Simulation summary

FeNiGaAl (Pmmm) by DFT-r2SCAN → total magnetic moment per atom 0.00 Bohr magnetons per atom